crystal & space group & system & theory & result & measured \\
\hline
TaMo2S5Te & P3m1 & - & rev-vdW-DF2 & elastic constant C33 51.49 GPa; elastic constant C44 16.93 GPa; Poisson's ratio (Hill average) 0.228 & - \\
Sr3ZrTi2O9 & P-3m1 & - & PBEsol & elastic constant C33 292.2 GPa; elastic constant C44 115.5 GPa; Poisson's ratio (Hill average) 0.251; longitudinal speed of sound in a polycrystal 7.758 km/s; transverse speed of sound in a polycrystal 4.476 km/s; elastic Debye temperature 636.6 K & - \\
Zn4STe3 & R3m & - & PBEsol & elastic constant C33 102.2 GPa; elastic constant C44 21.66 GPa; Poisson's ratio (Hill average) 0.301; longitudinal speed of sound in a polycrystal 4.005 km/s; transverse speed of sound in a polycrystal 2.136 km/s; elastic Debye temperature 240.8 K & - \\
FrK2Ag3Sb2 & R-3m & - & r2SCAN & elastic constant C33 31.91 GPa; elastic constant C44 16.21 GPa; Poisson's ratio (Hill average) 0.267; longitudinal speed of sound in a polycrystal 2.589 km/s; transverse speed of sound in a polycrystal 1.461 km/s; elastic Debye temperature 150.3 K & - \\
CuAuNiSn2 & P3m1 & - & LDA & elastic constant C33 240.9 GPa; elastic constant C44 32.49 GPa; Poisson's ratio (Hill average) 0.363; longitudinal speed of sound in a polycrystal 4.050 km/s; transverse speed of sound in a polycrystal 1.880 km/s; elastic Debye temperature 246.0 K & - \\
Au4Pd4Ge & I4/mmm & - & PBEsol & elastic constant C33 196.2 GPa; elastic constant C44 46.97 GPa; Poisson's ratio (Hill average) 0.400; longitudinal speed of sound in a polycrystal 3.859 km/s; transverse speed of sound in a polycrystal 1.577 km/s; elastic Debye temperature 211.9 K & - \\
Ni3Al & I4/mmm & - & r2SCAN & elastic constant C33 225.0 GPa; elastic constant C44 141.5 GPa; Poisson's ratio (Hill average) 0.337; longitudinal speed of sound in a polycrystal 6.260 km/s; transverse speed of sound in a polycrystal 3.106 km/s; elastic Debye temperature 466.6 K & Ni3Al (Pm-3m): Debye temperature 462 K (from elastic constants, from measured elastic moduli); Ni3Al (γ', Pm-3m): Poisson's ratio 0.308 (polycrystalline average) \\
Ti2Se & P6_3/mmc & lattice fixed to that of Hf2Se & PBEsol & elastic constant C33 146.5 GPa; elastic constant C44 50.33 GPa; Poisson's ratio (Hill average) 0.138; longitudinal speed of sound in a polycrystal 4.928 km/s; transverse speed of sound in a polycrystal 3.193 km/s; elastic Debye temperature 382.4 K & - \\
HfZr5S6 & P-62m & - & PBEsol & elastic constant C33 231.1 GPa; elastic constant C44 82.11 GPa; Poisson's ratio (Hill average) 0.316; longitudinal speed of sound in a polycrystal 5.811 km/s; transverse speed of sound in a polycrystal 3.014 km/s; elastic Debye temperature 375.6 K & - \\
PbIr2S6 & P-31m & - & PBEsol & elastic constant C33 72.57 GPa; elastic constant C44 22.50 GPa; Poisson's ratio (Hill average) 0.361; longitudinal speed of sound in a polycrystal 3.909 km/s; transverse speed of sound in a polycrystal 1.821 km/s; elastic Debye temperature 224.7 K & - \\
TiV5W2 & I4/mmm & - & PBEsol & elastic constant C33 318.2 GPa; elastic constant C44 42.60 GPa; Poisson's ratio (Hill average) 0.381; longitudinal speed of sound in a polycrystal 5.378 km/s; transverse speed of sound in a polycrystal 2.356 km/s; elastic Debye temperature 328.7 K & - \\
Li2SiSeO6 & R3 & - & PBE0+SOC & elastic constant C33 121.9 GPa; elastic constant C44 17.41 GPa; Poisson's ratio (Hill average) 0.275 & - \\
Ta4C3P & R-3m & lattice fixed to that of Zr4C3P & PBEsol & elastic constant C33 279.7 GPa; elastic constant C44 60.23 GPa; Poisson's ratio (Hill average) 0.259; longitudinal speed of sound in a polycrystal 4.644 km/s; transverse speed of sound in a polycrystal 2.648 km/s; elastic Debye temperature 363.8 K & - \\
YZr4TiGe4 & P4/m & - & PBEsol & elastic constant C33 182.0 GPa; elastic constant C44 90.31 GPa; Poisson's ratio (Hill average) 0.245; longitudinal speed of sound in a polycrystal 5.675 km/s; transverse speed of sound in a polycrystal 3.300 km/s; elastic Debye temperature 408.1 K & - \\
NiAgAu2In2 & P3m1 & - & PBEsol & elastic constant C33 139.7 GPa; elastic constant C44 15.54 GPa; Poisson's ratio (Hill average) 0.442; longitudinal speed of sound in a polycrystal 3.271 km/s; transverse speed of sound in a polycrystal 1.052 km/s; elastic Debye temperature 138.0 K & - \\
HfSe & P6_3/mmc & - & PBEsol & elastic constant C33 269.6 GPa; elastic constant C44 150.7 GPa; Poisson's ratio (Hill average) 0.229; longitudinal speed of sound in a polycrystal 4.798 km/s; transverse speed of sound in a polycrystal 2.843 km/s; elastic Debye temperature 353.7 K & - \\
BaMgPH & P4/nmm & lattice fixed to that of BaMgAsH & PBEsol & elastic constant C33 39.35 GPa; elastic constant C44 24.86 GPa; Poisson's ratio (Hill average) 0.212; longitudinal speed of sound in a polycrystal 4.300 km/s; transverse speed of sound in a polycrystal 2.598 km/s; elastic Debye temperature 304.1 K & - \\
InIrF6 & R-3 & - & LDA & elastic constant C33 93.60 GPa; elastic constant C44 43.22 GPa; Poisson's ratio (Hill average) 0.345; longitudinal speed of sound in a polycrystal 3.741 km/s; transverse speed of sound in a polycrystal 1.818 km/s; elastic Debye temperature 264.4 K & - \\
Ti4Si2CN & P-3m1 & - & HSE06 & elastic constant C33 390.0 GPa; elastic constant C44 162.9 GPa; Poisson's ratio (Hill average) 0.212; longitudinal speed of sound in a polycrystal 9.063 km/s; transverse speed of sound in a polycrystal 5.480 km/s; elastic Debye temperature 780.0 K & - \\
CaNi3Si2 & P6/mmm & - & BLYP & elastic constant C33 262.3 GPa; elastic constant C44 70.04 GPa; Poisson's ratio (Hill average) 0.277; longitudinal speed of sound in a polycrystal 6.277 km/s; transverse speed of sound in a polycrystal 3.487 km/s; elastic Debye temperature 470.8 K & - \\
V2WNb2 & R-3m & - & PBEsol & elastic constant C33 258.1 GPa; elastic constant C44 60.18 GPa; Poisson's ratio (Hill average) 0.408; longitudinal speed of sound in a polycrystal 5.094 km/s; transverse speed of sound in a polycrystal 2.010 km/s; elastic Debye temperature 273.4 K & - \\
Nb2Rh2AlSb & I-42d & lattice fixed to that of Nb2Rh2InSb & r2SCAN & elastic constant C33 214.8 GPa; elastic constant C44 73.57 GPa; Poisson's ratio (Hill average) 0.291; longitudinal speed of sound in a polycrystal 5.477 km/s; transverse speed of sound in a polycrystal 2.971 km/s; elastic Debye temperature 366.6 K & - \\
Zr6SiAs2 & P-62m & - & PBEsol & elastic constant C33 216.5 GPa; elastic constant C44 84.05 GPa; Poisson's ratio (Hill average) 0.271; longitudinal speed of sound in a polycrystal 5.844 km/s; transverse speed of sound in a polycrystal 3.275 km/s; elastic Debye temperature 404.6 K & - \\
Al6PAs5 & R3 & - & PBEsol & elastic constant C33 150.9 GPa; elastic constant C44 31.77 GPa; Poisson's ratio (Hill average) 0.277; Vickers hardness (empirical estimate) 5.884 GPa; longitudinal speed of sound in a polycrystal 6.018 km/s; transverse speed of sound in a polycrystal 3.340 km/s & - \\
U2Ru2Ga & P4/mbm & - & PBEsol & elastic constant C33 254.0 GPa; elastic constant C44 45.61 GPa; Poisson's ratio (Hill average) 0.387; longitudinal speed of sound in a polycrystal 4.113 km/s; transverse speed of sound in a polycrystal 1.763 km/s; elastic Debye temperature 225.7 K & - \\
COTe & R3m & - & rev-vdW-DF2 & elastic constant C33 32.92 GPa; elastic constant C44 3.20 GPa; Poisson's ratio (Hill average) 0.152 & - \\
MgIn2P2 & P6_3/mmc & - & r2SCAN & elastic constant C33 134.3 GPa; elastic constant C44 26.69 GPa; Poisson's ratio (Hill average) 0.265; longitudinal speed of sound in a polycrystal 4.889 km/s; transverse speed of sound in a polycrystal 2.763 km/s; elastic Debye temperature 322.8 K & - \\
BiOF & R-3m & lattice fixed to that of HoOF & PBEsol & elastic constant C33 301.4 GPa; elastic constant C44 37.86 GPa; Poisson's ratio (Hill average) 0.421; longitudinal speed of sound in a polycrystal 5.255 km/s; transverse speed of sound in a polycrystal 1.943 km/s; elastic Debye temperature 280.0 K & - \\
Sc4GaC2Sb & P-6m2 & - & r2SCAN & elastic constant C33 205.5 GPa; elastic constant C44 60.19 GPa; Poisson's ratio (Hill average) 0.228; longitudinal speed of sound in a polycrystal 6.380 km/s; transverse speed of sound in a polycrystal 3.785 km/s; elastic Debye temperature 480.0 K & - \\
Mo3Ir2Ni & P-6m2 & - & r2SCAN & elastic constant C33 511.5 GPa; elastic constant C44 129.8 GPa; Poisson's ratio (Hill average) 0.336; longitudinal speed of sound in a polycrystal 5.567 km/s; transverse speed of sound in a polycrystal 2.767 km/s; elastic Debye temperature 381.1 K & - \\
La2Rh3Al & R-3m & - & PBEsol & elastic constant C33 241.6 GPa; elastic constant C44 24.37 GPa; Poisson's ratio (Hill average) 0.341; longitudinal speed of sound in a polycrystal 4.494 km/s; transverse speed of sound in a polycrystal 2.207 km/s; elastic Debye temperature 278.7 K & - \\
IrPd5Si3 & I-4m2 & - & r2SCAN & elastic constant C33 308.1 GPa; elastic constant C44 48.99 GPa; Poisson's ratio (Hill average) 0.358; longitudinal speed of sound in a polycrystal 5.231 km/s; transverse speed of sound in a polycrystal 2.463 km/s; elastic Debye temperature 333.6 K & - \\